With r2SCANh, we obtain for La2SeS3 in Pc (remark: doubtful: it includes the strain energy of another functional's geometry) an energy relative to the composition-weighted average of LaSe<sub>2</sub> and LaS<sub>2</sub> in their P21/c forms of 2.114 meV/atom. With vdW-DF-cx, we obtain for La4Se3S5 in P1 (remark: doubtful: it includes the strain energy of another functional's geometry) an energy relative to the composition-weighted average of LaSe<sub>2</sub> and LaS<sub>2</sub> in their P21/c forms of 11.39 meV/atom.